Simulation summary

r2SCAN predicts that AlAuLu (space group P$\bar{6}$2m) has a volume of 19.8 Å³ per atom.
r2SCAN gives Au$_{4}$Pd$_{5}$Ca$_{2}$ (space group Fmmm) a nearest neighbours (Pd–Pd) of 2.66 Å, a nearest neighbours (Pd–Au) of 2.67 Å and a nearest neighbours (Ca–Au) of 3.08 Å.
r²SCAN shifted to the HSE06 gap+SOC gives Na$_{5}$AtBr$_{4}$ (space group C2/m) a refractive index at long wavelengths of 1.77, an electronic permittivity of 3.13, a refractive index at 589 nm of 1.81, a birefringence at long wavelengths of 0.006, a birefringence at 589 nm of 0.008 and a Abbe number of 25.
r²SCAN+rVV10 gives BiCa$_{2}$Ba$_{2}$SbO (space group I4mm) a mean Bader basin volume (Ba) of 30.0 Å³, a mean Bader basin volume (Ca) of 14.2 Å³, a mean Bader basin volume (Bi) of 54.4 Å³, a mean Bader basin volume (Sb) of 53.1 Å³ and a mean Bader basin volume (O) of 17.7 Å³.